{"compound": "amorphous InGaZnO4 with a low mass density of 4.75 g cm⁻³", "system": "O atom (bonded to 2 In and 2 Zn; 3.93 Å from the defect) at interstitial H (charge +1; as a hydroxyl; nearest metals Zn at 2.4 Å, In at 2.5 Å, Zn at 2.8 Å, Zn at 2.9 Å and Ga at 3.2 Å)", "method": "r²SCAN", "remark": "such values missed their lab check; a learned potential made the glass; includes a lasting rearrangement of the glass", "quadrupole coupling C_Q of ¹⁷O [MHz]": -2.37, "field-gradient asymmetry η": 0.37}